DFT results

We ran LDA+U on Li3Al2NiO6 (C2/m) and found that its largest spin moment on one atom is 0.999 μB.

When monoclinic Cs$_2$FeAs$_2$O$_7$ (Cc, no. 9) is calculated with r2SCAN, the largest spin moment on one atom is 3.630 μB.